compound	symmetry	system	functional	maximum local spin moment [μ_B]
ZnO	-	(10-10) film, about 11 Å thick, with Ni for the outermost Zn	optB88-vdW	1.486
(010) NaCoF₄ surface	Cmmm	7.1 Å film	PBEsol+U	3.248
rhombohedral graphite (C)	R3̄m	neutral monovacancy, 32-atom cell	LDA	0.000
HfNbTi₂O₈	P422	-	PBEsol	0.397